First-principles data

1. glassy InGaZnO<sub>4</sub>, O atom (bonded to 1 In, 1 Ga and 1 Zn; to 1 In, 2 Ga and 1 Zn without the defect; 3.63 Å from the defect) at interstitial H (charge +1; as a hydroxyl; nearest metals Zn at 2.5 Å, Ga at 2.5 Å, In at 2.6 Å, Zn at 2.6 Å and In at 2.9 Å): LAK on r2SCAN geometries (remark: such values missed their lab check; a learned potential made the glass; includes a lasting rearrangement of the glass) ¹⁷O C_Q -2.89 MHz
2. amorphous In-Ga-Zn oxide (In:Ga:Zn = 1:3:2), O atom (bonded to 2 Ga and 1 Zn; 3.81 Å from the defect) (the lower in coupling of 2 such) at an O vacancy holding one H (charge -1; as H on metal; the missing O was bonded to 3 Ga; nearest metals Ga at 1.4 Å, In at 2.1 Å, Zn at 2.4 Å, Ga at 3.3 Å and Ga at 3.4 Å): LAK on r2SCAN geometries (remark: such values missed their lab check; a learned potential made the glass; metals trap two of the electrons, and in HSE06 such forms are almost never as stable as charge +1) ¹⁷O C_Q -5.95 MHz
3. amorphous In-Ga-Zn oxide (In:Ga:Zn = 5:1:3), O atom (bonded to 2 In and 1 Ga; 3.30 Å from the defect) at an O vacancy holding one H (charge +1; as H on metal; the missing O was bonded to 1 Ga and 2 Zn; nearest metals Ga at 1.8 Å, Zn at 2.0 Å, Zn at 2.3 Å, Zn at 2.9 Å and Zn at 3.2 Å): LAK on r2SCAN geometries (remark: such values missed their lab check; a learned potential made the glass) ¹⁷O C_Q -3.86 MHz
4. non-crystalline In–Ga–Zn oxide with [In]:[Ga]:[Zn] = 1:3:6, O atom (bonded to 1 Ga and 2 Zn; 3.05 Å from the defect) at an O vacancy (charge +2; the missing O was bonded to 1 Ga and 2 Zn; nearest metals Zn at 1.9 Å, Ga at 2.4 Å, Zn at 2.5 Å, Ga at 2.8 Å and Zn at 3.6 Å): r2SCAN meta-GGA (remark: such values missed their lab check; a learned potential made the glass) ¹⁷O C_Q -5.87 MHz, η<sub>Q</sub> 0.61
5. glassy In<sub>2</sub>O<sub>3</sub>, O atom (bonded to 4 In at 2.06 to 2.27 Å), defect-free, melt-quenched sample 3: r2SCAN meta-GGA (remark: such values missed their lab check; a learned potential made the glass) ¹⁷O C_Q 2.34 MHz, η<sub>Q</sub> 0.66
6. amorphous In-Ga-Zn oxide (In:Ga:Zn = 2:2:1), O atom (bonded to 3 In; 3.60 Å from the defect) at interstitial H (charge -1; as a hydroxyl; nearest metals In at 2.6 Å, In at 2.8 Å, In at 2.9 Å, Ga at 3.0 Å and In at 3.1 Å): r2SCAN meta-GGA (remark: such values missed their lab check; a learned potential made the glass; the structure isn't a minimum in HSE06; metals trap two of the electrons, and in HSE06 such forms are almost never as stable as charge +1; includes a lasting rearrangement of the glass) ¹⁷O C_Q 5.01 MHz, η<sub>Q</sub> 0.35
7. non-crystalline In–Ga–Zn oxide with [In]:[Ga]:[Zn] = 1:1:4, O atom (bonded to 1 Ga and 3 Zn at 1.91 to 2.07 Å), defect-free, melt-quenched sample 1: HSE06 on r2SCAN geometries (remark: such values missed their lab check; a learned potential made the glass) ¹⁷O C_Q -1.47 MHz
8. non-crystalline In–Ga–Zn oxide with [In]:[Ga]:[Zn] = 1:1:2, O atom (bonded to 2 In and 2 Zn; 3.25 Å from the defect) at an O vacancy holding two H (charge 0; as two H on metals; the missing O was bonded to 2 In and 2 Zn; nearest metals Zn at 2.1 Å, Zn at 2.2 Å, In at 2.2 Å, In at 2.5 Å and Zn at 3.5 Å): HSE06 on r2SCAN geometries (remark: such values missed their lab check; a learned potential made the glass) ¹⁷O C_Q -1.37 MHz
9. indium zinc oxide (amorphous, 2 In per 1 Zn), O atom (bonded to 4 In; 3.04 Å from the defect) at an O vacancy holding one H (charge +1; as H on metal; the missing O was bonded to 4 In; nearest metals In at 2.1 Å, In at 2.2 Å, In at 2.6 Å, In at 3.0 Å and In at 3.5 Å): r2SCAN meta-GGA (remark: such values missed their lab check; a learned potential made the glass) ¹⁷O C_Q -2.22 MHz, η<sub>Q</sub> 0.75
10. non-crystalline In–Ga–Zn oxide with [In]:[Ga]:[Zn] = 2:1:1, O atom (bonded to 3 In; 3.15 Å from the defect) at an O vacancy (charge 0; the missing O was bonded to 3 In and 1 Zn; nearest metals Zn at 1.7 Å, In at 1.8 Å, In at 2.2 Å, In at 2.6 Å and Zn at 3.5 Å): LAK on r2SCAN geometries (remark: such values missed their lab check; a learned potential made the glass) ¹⁷O C_Q 4.78 MHz
11. indium gallium oxide (amorphous, 1 In per 1 Ga), O atom (bonded to 2 In and 2 Ga at 1.82 to 2.45 Å), defect-free, melt-quenched sample 1: HSE06 on r2SCAN geometries (remark: such values missed their lab check; a learned potential made the glass) ¹⁷O C_Q -2.98 MHz